When body-centered cubic silver is calculated with SCC-DFTB (tight binding), the density of states N(E) averaged over approximately E$_F$ ± 0.2 eV is 0.350 states/eV per atom and the Fermi velocity averaged over the Fermi surface is 11.50 10⁵ m/s.
When ordered ZrSi$_{0.5}$Ge$_{1.5}$ [#5] (same cell size and shape as Ti$_2$SiGe$_3$) is calculated with DFT-LDA, the density of states N(E) averaged over approximately E$_F$ ± 0.2 eV is 0.299 states/eV per atom.